Computed values

crystal, theory, result
TiCpCl2 adsorbed on Si/Ti-terminated C54-TiSi2(131) (axes a < b < c), rev-vdW-DF2, nearest surface Si distance from adsorbate Ti 2.62 Å; shortest adsorbate-surface Ti-Ti bond length 3.30 Å; nearest surface Ti distance from adsorbate Cl 2.36 Å; d_max(Ti-C) within the adsorbate 2.40 Å; maximum C–C bond distance in the adsorbate 1.43 Å; d_max(Ti-Cl) within the adsorbate 2.46 Å
TiBr4 adsorbed on Si-terminated TiSi(210) (axes b < c < a), rev-vdW-DF2, nearest surface Si distance from adsorbate Ti 2.47 Å; shortest adsorbate-surface Ti-Ti bond length 3.09 Å; nearest surface Ti distance from adsorbate Br 2.57 Å; d_max(Ti-Br) within the adsorbate 2.61 Å